{"compound": "Al4CuRu", "space_group": "#123", "method": "SevenNet-0 (machine-learned potential)", "formation energy from the elements [eV/atom]": -0.34}